Calculated properties

Cr2F5 (space group C2/c) was studied in r2SCAN+U (remark: not an altermagnet), where its transport spin polarization for the optimal current direction equals 0.00 %, its largest altermagnetic splitting between spin-up and spin-down bands equals 0.00 eV and its average altermagnetic spin splitting equals 0.000 eV.